{"formula": "Co₄Zn", "sg": "I4/m", "xc": "DFT (PBEsol)", "E_f [eV atom⁻¹]": 0.03}
{"formula": "PdPtTi₂", "sg": "Cmmm", "xc": "SCAN", "remark": "doubtful: it includes the strain energy of another functional's geometry", "E_f [eV atom⁻¹]": -0.91}
{"formula": "SiSrZn", "sg": "P6₃/mmc", "xc": "optB86b-vdW", "E_f [eV atom⁻¹]": -0.48}
{"formula": "YVSe4", "sg": "I41/amd", "xc": "vdW-DF-cx", "remark": "doubtful: it includes the strain energy of another functional's geometry", "E_f [eV atom⁻¹]": -0.97}